rhombohedral HfS<sub>2</sub> in R-3m, at 0.5 GPa by rev-vdW-DF2 => volume 22.4 Å³ per atom
CsYS2 in R-3m by r2SCAN+rVV10 => volume 28.7 Å³ per atom